Computed values

1. RuNiSc2 (#225): revTPSS energy of formation -0.52 eV per atom
2. Mo3MgTe4I4 (#160): r2SCAN+rVV10 energy of formation -0.42 eV per atom
3. WSrON2 (#29): r2SCAN+rVV10 energy of formation -1.66 eV per atom
4. C20H56Br (#6): r2SCAN+rVV10 energy of formation -0.19 eV per atom
5. ZnFeAl4O8 (F-43m): r2SCAN+U energy of formation -2.92 eV per atom
6. Ti3C2Cl2 (#166): r2SCAN energy of formation -1.43 eV per atom
7. Pt3S2 (#71): r2SCAN+rVV10 energy of formation -0.23 eV per atom
8. W2NiS4F2 (#164): r2SCAN energy of formation -1.32 eV per atom
9. Mn3MgCu2O8 (#166): r2SCAN+U energy of formation -1.80 eV per atom
10. spinel Cr2MgO4: r2SCAN energy of formation -2.64 eV per atom [experimental value: formation enthalpy = -1783.6 kJ/mol (picrochromite, 298.15 K)]
11. Fe6Ta4TiSb5 (#160): r2SCAN energy of formation -0.14 eV per atom
12. CH (P63/mmc): r2SCAN+rVV10 energy of formation -0.12 eV per atom